Formula & Space group & System & experiment & Theory & Remark & Result \\
\hline
As2Te3 & - & sheet & - & rMS-RPBEl & - & ionization energy 4.80 eV \\
Mg2Pt6B & Fm-3m & - & - & optPBE-vdW & - & density of states within about 0.4 eV of the Fermi level 0.491 states/eV per atom \\
TiMnGaC & P$\bar{6}$m2 & neutral missing Mn atom, relative to the pure elements, supercell of 32 atoms & - & PBEsol & - & formation energy 2.82 eV \\
ordered PbS$_{0.4}$Se$_{0.2}$Te$_{0.4}$ & C2/m & - & - & GAM & doubtful: it includes the strain energy of another functional's geometry & formation energy -0.32 eV/atom \\
Ba$_{3}$NbFe$_{2}$O$_{9}$ & P$\bar{3}$m1 & - & - & HSE06 & - & largest spin moment on one atom 3.981 μB \\
Ti$_{2}$Ge & I4/mmm & - & - & LDA (VWN) & - & density of states within about 0.2 eV of the Fermi level 0.971 states/eV per atom \\
Fe$_{14}$AlSi & P4/mmm & - & - & PBEsol & - & density of states within about 0.4 eV of the Fermi level 1.000 states/eV per atom; spin polarisation near the Fermi level 11.98 %; largest spin moment on one atom 2.340 μB \\
CsAu2P & Cmcm & - & - & r2SCAN & - & volume 31.6 Å³/atom \\
NbPdSi & Pnma & Co replacing Pd, site fraction 1/8 & - & vdW-DF2 & - & density of states within about 0.4 eV of the Fermi level 0.582 states/eV per atom \\
Cr & Pm$\bar{3}$n & - & a = 4.588 Å (Cr3Si type) & r2SCAN & - & lattice constant a 4.509 Å \\
ordered K$_{0.5}$Rb$_{1.5}$TeBr$_{4}$I$_{2}$ & Pm & - & - & PET-OMAD-S+D3(BJ) (machine-learned potential) & - & highest zone-centre vibration of the computed cell 198.9 cm⁻¹; energy of mixing from K2TeBr4I2 and Rb2TeBr4I2 in the C2/m structure 1.176 meV/atom \\
ordered ScHf$_{0.5}$Zr$_{2}$Ti$_{0.5}$ & P4/mmm & neutral missing Sc atom (next to 4 Hf and 8 Zr), simulation box of 32 atoms & - & PBEsol & - & density of states within about 0.4 eV of the Fermi level 1.435 states/eV per atom \\
Ir$_{3}$Ni & P4/mmm & (110) surface, 7.6 Å thick film & - & WC & - & density of states within about 0.2 eV of the Fermi level 1.587 states/eV per atom \\
Y$_{3}$AgZn$_{2}$ & P4/mmm & (101) surface, 10.1 Å thick film & - & PBEsol & - & surface energy 1.41 J/m2 \\
La$_{2}$H$_{5}$ & I4$_{1}$/amd & (110) surface, 3.9 Å thick film & - & PET-OMat-S (machine-learned potential) & - & surface energy 0.68 J/m2 \\
Au$_{6}$Sn$_{2}$Bi & C2/c & Mn replacing Bi, site fraction 1/4 & - & r2SCAN+rVV10 & - & density of states within about 0.4 eV of the Fermi level 0.357 states/eV per atom; spin polarisation near the Fermi level -0.94 %; net spin moment of the cell 4.392 μB; largest spin moment on one atom 4.426 μB \\
BaPdInSn$_{2}$ & I4mm & - & - & MACE-MPA-0 (machine-learned potential) & - & lowest optical phonon at the zone centre (negative if imaginary) 45.23 cm⁻¹ \\
MgZn3Se3Te & R3m & (11-20) surface, 8.2 Å film & - & HSE06 & - & ionization energy 6.17 eV \\
KPbF$_{2}$Br & Cmcm & (100) surface, 11.9 Å thick film & - & PBEsol & - & surface energy 0.31 J/m2 \\
TiIr$_{4}$Zn$_{2}$Ga & P4/mmm & Mo replacing Ti, site fraction 1/4 & - & r2SCAN & - & density of states within about 0.4 eV of the Fermi level 0.215 states/eV per atom \\
FeCo$_{2}$PtNi$_{4}$ & P4/mmm & Pd replacing Pt, site fraction 1/4 & - & PBEsol+DMFT & - & largest lasting moment of a d shell in the paramagnet 2.519 μB; largest instantaneous moment of a d shell 2.756 μB \\
Ag$_{2}$MnSiS$_{4}$ & I$\bar{4}$2m & - & - & LDA+U+SOC & - & net magnetic moment 0.62 μB/atom \\
ordered Hf$_{0.5}$Zr$_{2.5}$In$_{2}$ & P4/mmm & - & - & PET-OMat-S (machine-learned potential) & - & volume 22.5 Å³/atom \\
VRuNiGa & I$\bar{4}$m2 & (100) surface, 7.6 Å thick film & - & PBEsol & - & work function 4.77 eV \\
Cs$_{2}$GeCl$_{5}$I & I4mm & - & - & LDA & - & mean electron effective mass 0.48 m_e \\
Hf3ZrC2N2 & P4mm & neutral Hf vacancy (site 1 of 3), 32-atom cell & - & r2SCAN & doubtful & density of states within about 0.4 eV of the Fermi level 0.215 states/eV per atom \\
Sc$_{4}$In$_{3}$N$_{7}$ & Imm2 & As replacing N (site 3 of 7), site fraction 1/14 & - & HSE06 & - & calculated widest gap near the Fermi level 1.284 eV; calculated gap between filled and empty levels 1.284 eV \\
Ti$_{3}$Se & Cmcm & (010) surface, 9.4 Å thick film & - & LDA & - & work function 4.10 eV \\
Au3Cu & Pm-3m & - & - & r2SCAN-L & - & density of states within about 0.4 eV of the Fermi level 0.287 states/eV per atom \\
Ti5WRu4 & P4/mmm & neutral Ti-on-W antisite, 40-atom cell, from the pure elements & - & PBEsol & - & formation energy -0.18 eV \\
BaNi$_{2}$Ga$_{2}$ & I4/mmm & (100) surface, 6.2 Å thick film & - & PBEsol & - & work function 3.47 eV \\
TiIr$_{2}$ & Fd$\bar{3}$m & - & - & PBEsol & - & calculated band gap 0.00 eV \\